According to BEEF-vdW, a neutral vacancy on the platinum sublattice (site 2 of 4) in platinum palladium antimonide Pt₉Pd₂Sb (P4/mmm) (vs. pure elements, 24 atoms/cell) (remark: doubtful: it includes the strain energy of another functional's geometry) has a formation energy E_f of 0.6 eV. At the r²SCAN level, a (11-20)-oriented GaPbIO₆ surface (P312) (7.8 Å thick) shows an ionisation energy of 7.4 eV. At the GGA-PBEsol level, CdPbAsSb (I212121) shows a ΔHf of 0.1 eV atom⁻¹. According to GGA-PBEsol, the (001) surface of Ba5Sb4 (Cmce) (4.5 Å film) has a γ_surf of 0.5 J m-2. According to LDA, the (1 0 0) face of La-Ga-Al compound LaGa₃Al (I4mm) (4.5 Å thick) has a vacuum work function of 4.5 eV. At the r²SCAN+SOC level, the (10-10) face of Ti-Pd-Cu compound TiPd₇Cu₄ (P-3m1) (11.1 Å thick) (remark: doubtful: the cell's symmetry or starting geometry may have kept it from a lower structure) shows a vacuum work function of 4.8 eV. At the GGA-PBEsol level, a (0 1 0)-oriented Ag₂GeS₃ surface (Cc) (12.1 Å thick) shows a γ_surf of 0.4 J m-2. According to r²SCAN, the magnesium bismuth nitride Mg₆Bi₂N (Fm-3m) has an a-axis lattice constant of 9.012 Å, a density of 5.244 g cm⁻³, a mean nearest-neighbour (NN) spacing of 2.406 Å and a mean Bi–neighbor distance (12 nearest neighbors) of 3.187 Å.